Calculated properties

[DFT (r2SCAN)] amorphous-phase InGaZnO4, O atom (bonded to 1 Ga and 2 Zn; 3.56 Å from the defect) at an O vacancy (charge +2; the missing O was bonded to 2 In and 1 Zn; nearest metals In at 2.0 Å, In at 2.1 Å, Zn at 2.8 Å, Zn at 3.5 Å and Ga at 3.6 Å) (remark: such values missed their lab check; a learned potential made the glass; includes a lasting rearrangement of the glass): electric quadrupole coupling constant C_Q of the O-17 nucleus = -3.65 MHz, asymmetry parameter of the nuclear quadrupole interaction = 0.11